Calculated properties

Formula	Symmetry	Case	Theory	Result	lab value
magnesium germanium nitride (MgGeN2)	P3m1	(11-20) surface, film thickness 8.1 Å	DFT (PBE)	mean distance to the nearest neighbour 1.872 Å; distance between the film's outermost nuclei 6.927 Å; shortest distance between two atoms 1.741 Å	-
wurtzite aluminium phosphide(10-10)	-	film thickness 10.0 Å	DFT (PBE)	electron affinity 3.90 eV	-
white tin (tin)	-	(100) surface, film thickness 11.6 Å	DFT (LDA)	surface energy 0.58 J/m²	Sn (I41/amd): mean surface energy 0.685 J/m² (at the melting point)
PbSnO2	P4/nmm	two-dimensional crystal, 4L	PBE0@PBE	computed band gap 2.06 eV	-